DFT results

Formula & System & Method & Remark & Result \\
\hline
aqueous oxidation of the Ge-Ge bond of GeH3-GeH3 (a cluster model of germanium) by H2O2 with HF & +3 explicit H2O, [preassociated etchant] = 1 M, one-step oxidation & ωB97M-V/SMD//B3LYP-D4 & this method missed its lab check; the change with temperature is unreliable; B3LYP-D4 and ωB97M-V disagree, so the saddle may be misplaced; probably too high, as this functional overestimates saddles with a long O-O bond; ωB97M-V's barriers for Ge and SiGe are far above those from measured etch rates & Gibbs energy barrier at 80 °C (largest rise from the reactants or any minimum reached first) 179.1 kJ/mol; log10 of the Eyring rate per bond in s⁻¹ (80 °C, 1 mol/L of preassociated etchant) -13.6 \\
the aqueous cleavage of the Si-O bond of Si(C(CH3)3)(CH3)2-OSiH3 (a cluster model of a silylated oxide or low-k film) by acid hydrolysis with H3O⁺ & 3 further explicit waters, etchant at 1 mol/L, direct path with no adduct & ωB97M-V/SMD//B3LYP-D4 & this method missed its lab check; the change with temperature is unreliable; probably too high, as the hydronium must stay beside the bond & Gibbs energy barrier at 80 °C (largest rise from the reactants or any minimum reached first) 119.2 kJ/mol; log10 of the Eyring rate per bond in s⁻¹ (80 °C, 1 mol/L of etchant) -4.8; Gibbs energy barrier at 160 °C (largest rise from the reactants or any minimum reached first) 133.8 kJ/mol; log10 of the Eyring rate per bond in s⁻¹ (160 °C, 1 mol/L of etchant) -3.2 \\
Si-Si bond oxidation of SiH(OSiH$_3$)$_2$-SiH$_3$ (cluster model of silicon's native oxide) by H$_2$O$_2$ with NH$_3$ in aqueous solution & 3 more explicit waters, c(etchant) = 1 mol/L, etchant preassembled, oxidation in multiple steps & ωB97M-V/SMD//B3LYP-D4 & this method missed its lab check; the change with temperature is unreliable; rough, as its top isn't a saddle & Gibbs energy barrier at 80 °C (largest rise from the reactants or any minimum reached first) 68.6 kJ/mol; log10 of the Eyring rate per bond in s⁻¹ (80 °C, 1 mol/L of preassociated etchant) 2.7 \\
breaking of the Ta-O bond in a cluster model of Ta$_2$O$_5$, TaO(OH)$_2$-OTaO(OH)$_2$, on reaction with F⁻ in the aqueous phase & 1 M etchant, 2 more waters treated explicitly, bond from the metal to the incoming group forms first & ωB97M-V/SMD//B3LYP-D4 & this method missed its lab check; the change with temperature is unreliable; rough, as its top isn't a saddle; the metal has fewer neighbors than in many solids, so may react far more easily than its film; the metal may hold too few waters; ωB97M-V's barriers on metals are below measured ones; forms with a further bridge, which can be much lower, were left out & Gibbs energy barrier at 80 °C (largest rise from the reactants or any minimum reached first) 43.2 kJ/mol; log10 of the Eyring rate per bond in s⁻¹ (80 °C, 1 mol/L of etchant) 6.5 \\
aqueous cleavage of the Si-C bond of SiF$_3$-C$_2$H$_5$ (a cluster model of a low-k film, as made or after a plasma) by HF & 3 additional explicit water molecules, 1 M etchant, associative mechanism & ωB97M-V/SMD//B3LYP-D4 & this method missed its lab check; the change with temperature is unreliable & Gibbs energy barrier at 80 °C (largest rise from the reactants or any minimum reached first) 146.3 kJ/mol; log10 of the Eyring rate per bond in s⁻¹ (80 °C, 1 mol/L of etchant) -8.8 \\
the aqueous cleavage of the W-O bond of WO2(OH)-OWO2OH (a cluster model of WO3) by HF2⁻ & 3 further explicit waters, etchant at 1 mol/L, a path on which the metal first binds the new group & ωB97M-V/SMD//B3LYP-D4 & this method missed its lab check; the change with temperature is unreliable; the metal has fewer neighbors than in many solids, so may react far more easily than its film; the metal may hold too few waters; ωB97M-V's barriers on metals are below measured ones; forms with a further bridge, which can be much lower, were left out & Gibbs energy barrier at 80 °C (largest rise from the reactants or any minimum reached first) 52.5 kJ/mol; log10 of the Eyring rate per bond in s⁻¹ (80 °C, 1 mol/L of etchant) 5.1 \\
the aqueous cleavage of the Y-O bond of YF2(H2O)-OY(OH)2(H2O) (a cluster model of Y2O3) by HF2⁻ & 3 further explicit waters, etchant at 1 mol/L, a path on which the metal first binds the new group & ωB97M-V/SMD//B3LYP-D4 & this method missed its lab check; the change with temperature is unreliable; another path, with a much lower barrier, may be taken instead; the metal has fewer neighbors than in many solids, so may react far more easily than its film; the metal may hold too few waters; ωB97M-V's barriers on metals are below measured ones; forms with a further bridge, which can be much lower, were left out & Gibbs energy barrier at 80 °C (largest rise from the reactants or any minimum reached first) 26.4 kJ/mol; log10 of the Eyring rate per bond in s⁻¹ (80 °C, 1 mol/L of etchant) 9.0 \\
HF attack on a GeH$_2$(SiH$_3$)-SiH$_3$ cluster representing SiGe with Ge–Si bond rupture in aqueous medium & microsolvated by 6 additional H2O, c(etchant) = 1 mol/L, direct path without an adduct & ωB97M-V/SMD//B3LYP-D4 & this method missed its lab check; the change with temperature is unreliable; ωB97M-V's barriers for Ge and SiGe are far above those from measured etch rates & Gibbs energy barrier at 80 °C (largest rise from the reactants or any minimum reached first) 178.6 kJ/mol; log10 of the Eyring rate per bond in s⁻¹ (80 °C, 1 mol/L of etchant) -13.5 \\
silicon native-oxide cluster Si(OSiH$_3$)$_2$(SiH$_3$)-H: Si-H cleavage by aqueous OH⁻ with N(CH$_3$)$_4$⁺ & associative mechanism, 3 additional explicit waters, preformed etchant complex at 1 mol/L & ωB97M-V/SMD//B3LYP-D4 & this method missed its lab check; the change with temperature is unreliable & Gibbs energy barrier at 80 °C (largest rise from the reactants or any minimum reached first) 43.5 kJ/mol; log10 of the Eyring rate per bond in s⁻¹ (80 °C, 1 mol/L of preassociated etchant) 6.4 \\
the aqueous cleavage of the Si-Cl bond of Si(OSiH3)3-Cl (a cluster model of SiO2 with leftover Cl) by F⁻ & 3 further explicit waters, etchant at 1 mol/L, associative path & ωB97M-V/SMD//B3LYP-D4 & this method missed its lab check; the change with temperature is unreliable & Gibbs energy barrier at 80 °C (largest rise from the reactants or any minimum reached first) 48.8 kJ/mol; log10 of the Eyring rate per bond in s⁻¹ (80 °C, 1 mol/L of etchant) 5.7 \\
Si–O bond cleavage by aqueous H$_2$F$_3$⁻ at Si(OH)$_2$-O in the Si(OH)$_2$O(SiH$_2$O)$_2$ ring (a cluster model of strained SiO$_2$) & 3 additional explicit water molecules, 1 M etchant, associative mechanism & ωB97M-V/SMD//B3LYP-D4 & this method missed its lab check; the change with temperature is unreliable & Gibbs energy barrier at 80 °C (largest rise from the reactants or any minimum reached first) 64.4 kJ/mol; log10 of the Eyring rate per bond in s⁻¹ (80 °C, 1 mol/L of etchant) 3.3 \\
aqueous cleavage of the Si-C bond of SiF3-C≡CH (a cluster model of a low-k film, as made or after a plasma) by OH⁻ & 3 additional explicit water molecules, 1 M etchant, associative mechanism & ωB97M-V/SMD//B3LYP-D4 & this method missed its lab check; the change with temperature is unreliable & Gibbs energy barrier at 80 °C (largest rise from the reactants or any minimum reached first) 84.7 kJ/mol; log10 of the Eyring rate per bond in s⁻¹ (80 °C, 1 mol/L of etchant) 0.3 \\
breaking of the Si-C bond of SiF$_3$-CH=CH$_2$ by the HF$_2$⁻ anion in aqueous solution (cluster model of an as-deposited or plasma-exposed low-k film) & 3 additional explicit water molecules, 1 M etchant, associative mechanism & ωB97M-V/SMD//B3LYP-D4 & this method missed its lab check; the change with temperature is unreliable & Gibbs energy barrier at 80 °C (largest rise from the reactants or any minimum reached first) 86.8 kJ/mol; log10 of the Eyring rate per bond in s⁻¹ (80 °C, 1 mol/L of etchant) 0.0 \\
Si–Cl bond-breaking reaction of Si(SiH$_3$)$_3$–Cl, a cluster model for Si following halogen-based etching, with HF$_2$⁻(aq) & 3 additional explicit water molecules, 1 M etchant, associative mechanism & ωB97M-V/SMD//B3LYP-D4 & this method missed its lab check; the change with temperature is unreliable & Gibbs energy barrier at 80 °C (largest rise from the reactants or any minimum reached first) 27.5 kJ/mol; log10 of the Eyring rate per bond in s⁻¹ (80 °C, 1 mol/L of etchant) 8.8 \\
reaction of Si(OSiH$_3$)(OH)$_2$–OH (model compound for SiO$_2$) with H$_3$PO$_4$ and the H$_3$O⁺ ion that cleaves the Si–O linkage in water & associative mechanism, 3 additional explicit waters, preformed etchant complex at 1 mol/L & ωB97M-V/SMD//B3LYP-D4 & this method missed its lab check; the change with temperature is unreliable & Gibbs energy barrier at 80 °C (largest rise from the reactants or any minimum reached first) 79.2 kJ/mol; log10 of the Eyring rate per bond in s⁻¹ (80 °C, 1 mol/L of preassociated etchant) 1.1; Gibbs energy barrier at 160 °C (largest rise from the reactants or any minimum reached first) 96.1 kJ/mol; log10 of the Eyring rate per bond in s⁻¹ (160 °C, 1 mol/L of preassociated etchant) 1.4 \\
Si-O bond breaking by HF in the water-solvated Si(CH$_3$)(OH)$_2$-OSiH$_3$ cluster model of a low-permittivity organosilicate & 2 additional explicit water molecules, 1 M etchant, associative mechanism & ωB97M-V/SMD//B3LYP-D4 & this method missed its lab check; the change with temperature is unreliable & Gibbs energy barrier at 80 °C (largest rise from the reactants or any minimum reached first) 80.7 kJ/mol; log10 of the Eyring rate per bond in s⁻¹ (80 °C, 1 mol/L of etchant) 0.9 \\